First-principles data

Within RPBE, Al_Sc substitutional defect at the coincidence-site interface of Al$_{3}$Sc(111) and TiN(111), the latter N-terminated (one antisite atom per 0.87 nm², 1:4 coincidence of surface cells, 0° rotation, TiN strained by -3.4% and -3.4%) (remark: the same calculation in r2SCAN missed its lab check; an idealized interface, with no sites tried inside the TiN; the conductor would break within itself first) is found to have an antisite-induced change in W$_{sep}$ per atom, Rice–Wang thermodynamic model, antisite on the Al$_{3}$Sc fracture surface (negative if embrittling) of 0.36 eV.
Within r2SCAN, Al substituting for Ru at the RuAl(110)/N-terminated TiN(111) coincidence interface (one antisite atom per 1.64 nm², 13:21 coincidence of surface cells, 11.3° rotation, TiN strained by 1.7% and -1.2%) (remark: this method missed its lab check; an idealized interface, with no sites tried inside the TiN; the host has moments that may be an artifact) is found to have an antisite-induced change in W$_{sep}$ per atom, Rice–Wang thermodynamic model, antisite on the TiN fracture surface (negative if embrittling) of -0.04 eV and a change in W$_{sep}$ per unit area, antisite on the TiN side after fracture of 0.00 J/m².
Mo_Si substitutional defect at the coincidence-site interface of tetragonal-phase MoSi$_{2}$(110) and Ti-terminated TiN(111) (one antisite atom per 0.71 nm², 4:9 coincidence of surface cells, 0.1° rotation, TiN strained by 0.9% and 0.6%) was studied in RPBE (remark: the same calculation in r2SCAN missed its lab check; an idealized interface, with no sites tried inside the TiN; the conductor would break within itself first), where its antisite-induced change in W$_{sep}$ per atom, Rice–Wang thermodynamic model, antisite on the TiN fracture surface (negative if embrittling) equals 1.60 eV.
Within RPBE, Al substituting for Cu at the metastable form of the coincidence interface of Al-terminated θ-CuAl2(001) with Ta-terminated WC-type TaN(0001) (one antisite atom per 1.08 nm², matched at 3:15 surface cells, rotated by 15°, TaN strained by 0.1% and -3.7%) (remark: the same calculation in r2SCAN missed its lab check; an idealized interface, with no sites tried inside the TaN; the clean interface may be only metastable; the fracture surfaces are metastable; a lower, rearranged form on a fracture surface isn't counted; the conductor would break within itself first) is found to have an antisite-induced change in W$_{sep}$ per atom, Rice–Wang thermodynamic model, antisite on the CuAl$_{2}$ fracture surface (negative if embrittling) of 0.51 eV.
Co substituting for Si at the coincidence interface of B20 CoSi(001) with TiN(001) (one antisite atom per 0.77 nm², 4:9 coincidence of surface cells, 0° rotation, TiN strained by -2.4% and -2.4%) was studied in PBEsol (remark: the same calculation in r2SCAN missed its lab check; an idealized interface, with no sites tried inside the TiN; the interface was relaxed in a higher electronic state), where its antisite-induced change in W$_{sep}$ per atom, Rice–Wang thermodynamic model, antisite on the TiN fracture surface (negative if embrittling) equals 4.89 eV.
Si-site Ti at the (131) twin boundary in the C54 phase of TiSi$_{2}$ (one antisite atom per 0.73 nm², with a the shortest axis and c the longest) was studied in RPBE (remark: not checked against measurements), where its Rice-Wang Δ(2γ_int) per antisite atom, negative if embrittling, with the antisite atom at its most stable site on either fracture surface equals -0.04 eV.
Within RPBE+D4, Ni substituting for Al at the coincidence interface of NiAl(110) with two sheets of graphene (area per antisite: 1.04 nm², matched surface cells: 9:20, rotation: 30°, graphene strain: 0.8% and -1.2%) (remark: the same calculation in r2SCAN missed its lab check; an idealized interface, with no sites tried inside the graphene) is found to have an antisite-induced change in W$_{sep}$ per atom, Rice–Wang thermodynamic model, antisite on the NiAl fracture surface (negative if embrittling) of -0.03 eV.
Co substituting for Si at the coincidence interface of B20 CoSi(001) with Ta-terminated WC-type TaN(0001) (one antisite atom per 1.54 nm², 8:21 coincidence of surface cells, 0° rotation, TaN strained by -0.5% and -1.5%) was studied in r2SCAN (remark: this method missed its lab check; an idealized interface, with no sites tried inside the TaN; the host has moments that may be an artifact; the interface was relaxed in a higher electronic state; the conductor would break within itself first), where its antisite-induced change in W$_{sep}$ per atom, Rice–Wang thermodynamic model, antisite on the CoSi fracture surface (negative if embrittling) equals 0.71 eV and its change in W$_{sep}$ per unit area, antisite on the CoSi side after fracture equals 0.07 J/m².
Within PBEsol, Si substituting for Co at the coincidence interface of B20 CoSi(001) with Ti(0001) (one antisite atom per 1.15 nm², matched at 6:15 surface cells, rotated by 0°, Ti strained by 3.4% and -0.5%) (remark: the same calculation in r2SCAN missed its lab check; an idealized interface, with no sites tried inside the Ti; the partner has distorted; a lower, rearranged form isn't counted; the interface was relaxed in a higher electronic state; the conductor would break within itself first) is found to have a change in work of separation per antisite atom after Rice and Wang, antisite on the Ti fracture surface, negative if embrittling of -0.67 eV.
Rh substituting for Al at the Σ5 (310)[001] symmetric tilt grain boundary in CsCl-type RhAl (one antisite atom per 0.84 nm²) was studied in PBEsol (remark: not checked against measurements), where its Rice-Wang Δ(2γ_int) per antisite atom, negative if embrittling, with the antisite atom at its most stable site on either fracture surface equals 0.27 eV.
Within PBEsol, the Ni-for-Si substitution at the NiSi$_{2}$(111)/3C-SiC(111) coincidence-lattice interface with Si/Si terminations (one antisite atom per 1.13 nm², 9:13 coincidence of surface cells, 13.9° rotation, SiC strained by 2.9% and 2.9%) (remark: the same calculation in r2SCAN missed its lab check; an idealized interface, with no sites tried inside the SiC; the conductor would break within itself first) is found to have an antisite-induced change in W$_{sep}$ per atom, Rice–Wang thermodynamic model, antisite on the NiSi$_{2}$ fracture surface (negative if embrittling) of -0.23 eV.
Within r2SCAN, Ir substituting for Al at the metastable form of the coincidence interface of IrAl(110) with O-terminated α-quartz SiO2(0001) (one antisite atom per 1.27 nm², matched at 10:6 surface cells, rotated by 0°, SiO2 strained by 1.4% and -0.6%) (remark: this method missed its lab check; an idealized interface, with no sites tried inside the SiO2; the partner has distorted; the clean interface may be only metastable; the host has moments that may be an artifact; the conductor would break within itself first; the fracture surfaces are metastable; the bare oxygen-rich face may have a lower form) is found to have an antisite-induced change in W$_{sep}$ per atom, Rice–Wang thermodynamic model, antisite on the IrAl fracture surface (negative if embrittling) of -0.69 eV and a change in W$_{sep}$ per unit area, antisite on the IrAl side after fracture of -0.09 J/m².
Si-for-Ni substitution at the Σ11 (113)[1-10] symmetric tilt grain boundary in cubic fluorite-type NiSi$_{2}$ (antisite areal density 1/0.72 nm⁻²) was studied in r2SCAN (remark: not checked against measurements), where its Rice-Wang Δ(2γ_int) per antisite atom, negative if embrittling, with the antisite atom at its most stable site on either fracture surface equals -1.22 eV, its change in the work of separation per unit area, antisite atom at its most stable site on either fracture surface equals -0.27 J/m² and its surface segregation energy of an antisite defect in bulk NiSi$_{2}$, most stable site on either fracture surface, negative if bound equals -1.83 eV.
Within PBEsol, Ni substituting for Si at the (101) twin boundary in MnP-type NiSi (one antisite atom per 1.01 nm²) (remark: not checked against measurements; the fracture surfaces are metastable) is found to have a Rice-Wang Δ(2γ_int) per antisite atom, negative if embrittling, with the antisite atom at its most stable site on either fracture surface of -0.72 eV.
Al_Sc substitutional defect at the coincidence-site interface of Al$_{3}$Sc(111) and N-terminated WC-structured TaN(0001) (one antisite atom per 0.87 nm², 1:4 coincidence of surface cells, 0° rotation, TaN strained by -1.6% and -1.6%) was studied in r2SCAN (remark: this method missed its lab check; an idealized interface, with no sites tried inside the TaN; the conductor would break within itself first; the fracture surfaces are metastable), where its antisite-induced change in W$_{sep}$ per atom, Rice–Wang thermodynamic model, antisite on the TaN fracture surface (negative if embrittling) equals -1.35 eV and its change in W$_{sep}$ per unit area, antisite on the TaN side after fracture equals -0.25 J/m².
Ru substituting for Al at the metastable form of the coincidence interface of RuAl(110) with O-terminated α-quartz SiO2(0001) (one antisite atom per 1.26 nm², matched at 10:6 surface cells, rotated by 0°, SiO2 strained by 1.1% and -1%) was studied in r2SCAN (remark: this method missed its lab check; an idealized interface, with no sites tried inside the SiO2; the partner has distorted; the clean interface may be only metastable; the host has moments that may be an artifact; the interface was relaxed in a higher electronic state; the conductor would break within itself first; the fracture surfaces are metastable; the bare oxygen-rich face may have a lower form), where its antisite-induced change in W$_{sep}$ per atom, Rice–Wang thermodynamic model, antisite on the RuAl fracture surface (negative if embrittling) equals 0.20 eV and its change in W$_{sep}$ per unit area, antisite on the RuAl side after fracture equals 0.03 J/m².
Within r2SCAN, Ni substituting for Al at the Σ5 (210)[001] symmetric tilt grain boundary in NiAl with the CsCl structure (antisite areal density 1/0.73 nm⁻²) (remark: not checked against measurements; the host has moments that may be an artifact) is found to have a Rice-Wang Δ(2γ_int) per antisite atom, negative if embrittling, with the antisite atom at its most stable site on either fracture surface of 0.17 eV, a change in the work of separation per unit area, antisite atom at its most stable site on either fracture surface of 0.04 J/m² and a surface segregation energy of an antisite defect in bulk NiAl, most stable site on either fracture surface, negative if bound of -0.17 eV.
Within RPBE, W_Si substitutional defect at the coincidence-site interface of tetragonal-phase WSi$_{2}$(110) and Ti-terminated TiN(111) (one antisite atom per 0.71 nm², 4:9 coincidence of surface cells, 0.2° rotation, TiN strained by 1.2% and 0.4%) (remark: the same calculation in r2SCAN missed its lab check; an idealized interface, with no sites tried inside the TiN; the conductor would break within itself first) is found to have an antisite-induced change in W$_{sep}$ per atom, Rice–Wang thermodynamic model, antisite on the WSi$_{2}$ fracture surface (negative if embrittling) of -0.88 eV.
aluminum substituted for nickel at the coincidence-site-lattice (CSL) interface of NiAl(110) and Ru(0001) (one antisite atom per 0.93 nm², matched at 8:15 surface cells, rotated by 30°, Ru strained by -0.2% and -2.2%) was studied in PBEsol (remark: the same calculation in r2SCAN missed its lab check; an idealized interface, with no sites tried inside the Ru; the conductor would break within itself first), where its antisite-induced change in W$_{sep}$ per atom, Rice–Wang thermodynamic model, antisite on the NiAl fracture surface (negative if embrittling) equals 0.21 eV.
Cu on the Al site at the (112)[1-10] symmetric tilt grain boundary in θ-CuAl$_{2}$ (antisite areal density 1/0.83 nm⁻²) was studied in PBEsol (remark: not checked against measurements; the fracture surfaces are metastable), where its E$_{seg}$(free surface) − E$_{seg}$(interface) per antisite atom in the Rice-Wang model, with E$_{seg}$ negative if bound and the surface site the one left by cleavage equals 0.41 eV.
Within rev-vdW-DF2, Co substituting for Si at the coincidence interface of B20 CoSi(001) with two sheets of graphene (area per antisite: 0.77 nm², matched surface cells: 4:15, rotation: 15°, graphene strain: 0.8% and -3%) (remark: the same calculation in r2SCAN missed its lab check; an idealized interface, with no sites tried inside the graphene; the interface was relaxed in a higher electronic state) is found to have an antisite-induced change in W$_{sep}$ per atom, Rice–Wang thermodynamic model, antisite on the CoSi fracture surface (negative if embrittling) of -0.11 eV.
Sc substituting for Al at the coincidence interface of Al3Sc(111) with Si-terminated 3C-SiC(111) (one antisite atom per 1.16 nm², matched at 4:13 surface cells, rotated by 13.9°, SiC strained by 4.1% and 4.1%) was studied in PBEsol (remark: the same calculation in r2SCAN missed its lab check; an idealized interface, with no sites tried inside the SiC; the conductor would break within itself first; includes a transfer of charge that parted faces wouldn't have), where its antisite-induced change in W$_{sep}$ per atom, Rice–Wang thermodynamic model, antisite on the SiC fracture surface (negative if embrittling) equals 0.63 eV.
Within PBEsol, W_Si at the (103)[010] symmetric tilt grain boundary in C11b WSi$_{2}$ (antisite areal density 1/1.00 nm⁻²) (remark: not checked against measurements) is found to have a Rice-Wang Δ(2γ_int) per antisite atom, negative if embrittling, with the antisite atom at its most stable site on either fracture surface of -0.60 eV.
Within RPBE, Si substituting for Ti at the coincidence interface of C54 TiSi2(001) with Ru(0001) (one antisite atom per 0.79 nm², matched at 1:3 surface cells, rotated by 29.9°, Ru strained by 2% and 1.4%, with a the shortest axis and c the longest) (remark: the same calculation in r2SCAN missed its lab check; an idealized interface, with no sites tried inside the Ru; the conductor would break within itself first) is found to have an antisite-induced change in W$_{sep}$ per atom, Rice–Wang thermodynamic model, antisite on the TiSi$_{2}$ fracture surface (negative if embrittling) of -0.73 eV.
Within RPBE, aluminum on Co sites in the CoAl(110) / Si-terminated 3C-SiC(111) coincidence interface (one antisite atom per 0.90 nm², 8:11 coincidence of surface cells, 12.4° rotation, SiC strained by 3.1% and -3.3%) (remark: the same calculation in r2SCAN missed its lab check; an idealized interface, with no sites tried inside the SiC; the host has moments that may be an artifact; the interface was relaxed in a higher electronic state; includes a transfer of charge that parted faces wouldn't have) is found to have an antisite-induced change in W$_{sep}$ per atom, Rice–Wang thermodynamic model, antisite on the SiC fracture surface (negative if embrittling) of -1.27 eV.
Within r2SCAN, Al_Ir substitutional defect at the coincidence-site interface of IrAl(110) and Ta-terminated WC-structured TaN(0001) (one antisite atom per 1.14 nm², 9:16 coincidence of surface cells, 5.9° rotation, TaN strained by -0.4% and -4.2%) (remark: this method missed its lab check; an idealized interface, with no sites tried inside the TaN; the host has moments that may be an artifact; the conductor would break within itself first) is found to have an antisite-induced change in W$_{sep}$ per atom, Rice–Wang thermodynamic model, antisite on the IrAl fracture surface (negative if embrittling) of -1.15 eV and a change in W$_{sep}$ per unit area, antisite on the IrAl side after fracture of -0.16 J/m².
Within RPBE, Ni substituting for Si at the coincidence interface of Pnma NiSi(010) with Ta-terminated WC-type TaN(0001) (one antisite atom per 1.42 nm², 5:19 coincidence of surface cells, 7.4° rotation, TaN strained by 3.5% and -3%) (remark: the same calculation in r2SCAN missed its lab check; an idealized interface, with no sites tried inside the TaN; the conductor would break within itself first) is found to have an antisite-induced change in W$_{sep}$ per atom, Rice–Wang thermodynamic model, antisite on the NiSi fracture surface (negative if embrittling) of 0.00 eV.
Ru substituting for Al at the Σ5 (310)[001] symmetric tilt grain boundary in RuAl with the CsCl structure (antisite areal density 1/0.84 nm⁻²) was studied in RPBE (remark: not checked against measurements), where its Rice-Wang Δ(2γ_int) per antisite atom, negative if embrittling, with the antisite atom at its most stable site on either fracture surface equals 0.69 eV.
Within r2SCAN, aluminum substituted for scandium at the coincidence-site-lattice (CSL) interface of Al$_{3}$Sc(111) and Ti(0001) (one antisite atom per 0.87 nm², matched at 1:4 surface cells, rotated by 0°, Ti strained by -1.6% and -1.6%) (remark: this method missed its lab check; an idealized interface, with no sites tried inside the Ti; the conductor would break within itself first) is found to have a change in work of separation per antisite atom after Rice and Wang, antisite on the Ti fracture surface, negative if embrittling of 1.48 eV and a change in the work of separation per area (antisite atom on the Ti fracture surface) of 0.27 J/m².
Si-for-Mo substitution at the CSL interface of tetragonal MoSi$_{2}$(110) and WC-type TaN(0001) (N-terminated) (one antisite atom per 0.71 nm², 4:9 coincidence of surface cells, 0.1° rotation, TaN strained by 2.8% and 2.5%) was studied in PBEsol (remark: the same calculation in r2SCAN missed its lab check; an idealized interface, with no sites tried inside the TaN; the fracture surfaces are metastable), where its antisite-induced change in W$_{sep}$ per atom, Rice–Wang thermodynamic model, antisite on the TaN fracture surface (negative if embrittling) equals -2.60 eV.
Within RPBE, Ru substituting for Al at the coincidence interface of RuAl(110) with Si-terminated 3C-SiC(111) (one antisite atom per 1.64 nm², matched at 13:20 surface cells, rotated by 16.1°, SiC strained by 0.8% and -1.3%) (remark: the same calculation in r2SCAN missed its lab check; an idealized interface, with no sites tried inside the SiC; includes a transfer of charge that parted faces wouldn't have) is found to have an antisite-induced change in W$_{sep}$ per atom, Rice–Wang thermodynamic model, antisite on the SiC fracture surface (negative if embrittling) of 1.89 eV.
Within RPBE, Ni substituting for Al at the coincidence interface of NiAl(110) with Ta-terminated WC-type TaN(0001) (one antisite atom per 1.51 nm², matched at 13:20 surface cells, rotated by 16.1°, TaN strained by 1.5% and -0.6%) (remark: the same calculation in r2SCAN missed its lab check; an idealized interface, with no sites tried inside the TaN; the conductor would break within itself first) is found to have an antisite-induced change in W$_{sep}$ per atom, Rice–Wang thermodynamic model, antisite on the NiAl fracture surface (negative if embrittling) of 0.84 eV.